crystal  case  theory  single-atom lithium binding energy in the host [eV]  voltage on addition of one Li atom [V]  volume change on inserting one Li atom [Å³]  change in total magnetization of the cell upon insertion of one Li atom [Bohr magnetons]
orthorhombic perovskite SrNbO3  Li interstitial  DFT-r2SCAN  -1.91  -1.91  8.6  0.00